{"compound": "hexagonal RbZnBi", "space_group": "P6̄m2", "method": "DFT-r2SCAN", "near-Fermi-level density of states (DOS, window half-width ≈ 0.2 eV) [states/eV per atom]": 0.057}
{"compound": "D022 TaPd3", "space_group": "I4/mmm", "method": "DFT-r2SCAN", "near-Fermi-level density of states (DOS, window half-width ≈ 0.2 eV) [states/eV per atom]": 0.338, "mean Fermi speed [10⁵ m/s]": 5.606}
{"compound": "rhombohedral ordered CaMg₀.₅Zn₁.₅", "space_group": "R3̄m", "method": "DFT-PBEsol", "near-Fermi-level density of states (DOS, window half-width ≈ 0.2 eV) [states/eV per atom]": 0.603, "ħω_p (directional average) [eV]": 5.492, "basal-plane Drude plasma energy ħω_p [eV]": 5.593, "intraband plasma energy for polarisation parallel to the c axis [eV]": 5.285, "bulk resistivity × MFP, directional mean [10⁻¹⁶ Ω m²]": 11.01, "basal-plane ρλ [10⁻¹⁶ Ω m²]": 11.09}
{"compound": "rhombohedral BaRh₂Zn", "space_group": "R3̄m", "method": "DFT (LDA)", "near-Fermi-level density of states (DOS, window half-width ≈ 0.2 eV) [states/eV per atom]": 0.727, "mean Fermi speed [10⁵ m/s]": 2.019}
{"compound": "tetragonal Ta₂HfVN₄", "space_group": "P4mm", "method": "vdW-DF3-opt2", "near-Fermi-level density of states (DOS, window half-width ≈ 0.2 eV) [states/eV per atom]": 0.507}
{"compound": "tetragonal W₂B", "space_group": "I4/mcm", "system": "+0.75% biaxial strain in the (110) plane", "method": "AM05", "near-Fermi-level density of states (DOS, window half-width ≈ 0.2 eV) [states/eV per atom]": 0.577}
{"compound": "rhombohedral VSn₂S₆", "space_group": "R3̄", "system": "on the lattice of ZrSn2S6", "method": "HSE06+D3(BJ)", "near-Fermi-level density of states (DOS, window half-width ≈ 0.2 eV) [states/eV per atom]": 0.262}
{"compound": "W2HfSi2C5", "space_group": "P3m1", "system": "on the lattice of W2TiSi2C5", "method": "r2SCAN+SOC", "near-Fermi-level density of states (DOS, window half-width ≈ 0.2 eV) [states/eV per atom]": 0.451}
{"compound": "hexagonal Ca₂Cu₂AsSb", "space_group": "P6̄m2", "system": "+1.2% biaxial strain in the (10-10) plane", "method": "optB86b-vdW", "near-Fermi-level density of states (DOS, window half-width ≈ 0.2 eV) [states/eV per atom]": 0.199}
{"compound": "trigonal SnPtS₂Te₂", "space_group": "P3m1", "system": "+2% biaxial strain in the (0001) plane, other dimensions held", "method": "r2SCAN+D3(BJ)", "near-Fermi-level density of states (DOS, window half-width ≈ 0.2 eV) [states/eV per atom]": 0.265, "E(ε) − E(0) [meV atom⁻¹]": 9.092, "average in-plane stress (tensile positive) [GPa]": 2.692}
{"compound": "trigonal ordered Sn₁.₅Si₁.₅Pb", "space_group": "P3m1", "system": "on the lattice of Sn3Ge2Si3", "method": "r2SCAN+rVV10", "near-Fermi-level density of states (DOS, window half-width ≈ 0.2 eV) [states/eV per atom]": 0.118}
{"compound": "TaCoGe", "space_group": "P4/nmm", "method": "DFT-PBEsol", "near-Fermi-level density of states (DOS, window half-width ≈ 0.2 eV) [states/eV per atom]": 0.425}
{"compound": "cubic Nb₃Fe", "space_group": "Fm3̄m", "method": "HISS", "remark": "doubtful: a missing or small moment may come from starting with too little spin, or none", "near-Fermi-level density of states (DOS, window half-width ≈ 0.2 eV) [states/eV per atom]": 0.751, "mean Fermi speed [10⁵ m/s]": 4.384}
{"compound": "orthorhombic NbPt₂", "space_group": "Immm", "system": "+4.5% shear strain between [100] and [001]", "method": "HISS", "near-Fermi-level density of states (DOS, window half-width ≈ 0.2 eV) [states/eV per atom]": 0.381, "mean Fermi speed [10⁵ m/s]": 8.489, "E(ε) − E(0) [meV atom⁻¹]": 8.379, "τ [GPa]": 3.745}
{"compound": "orthorhombic W₂IrPt", "space_group": "Pmm2", "method": "DFT-r2SCAN", "near-Fermi-level density of states (DOS, window half-width ≈ 0.2 eV) [states/eV per atom]": 0.448, "mean Fermi speed [10⁵ m/s]": 5.873, "ħω_p (directional average) [eV]": 5.502, "bulk resistivity × MFP, directional mean [10⁻¹⁶ Ω m²]": 10.39}
{"compound": "cubic Ta", "space_group": "Im3̄m", "system": "-1.2% uniaxial strain along [111]", "method": "HISS+SOC", "near-Fermi-level density of states (DOS, window half-width ≈ 0.2 eV) [states/eV per atom]": 1.018, "mean Fermi speed [10⁵ m/s]": 6.951, "E(ε) − E(0) [meV atom⁻¹]": 2.076, "axial stress under uniaxial loading (tensile positive) [GPa]": -3.282}